Computed values

H loss from adsorbed H<sub>2</sub>O to give OH* and H* on Ru(10-15) after preadsorption of 1.8 C5H5 per nm², surface cell area 1.69 nm²
functional: RPBE//rev-vdW-DF2
activation barrier relative to the adsorbed reactant: 0.73 eV
E<sub>a</sub> of the reverse step, with the products adsorbed apart as the reference: 1.56 eV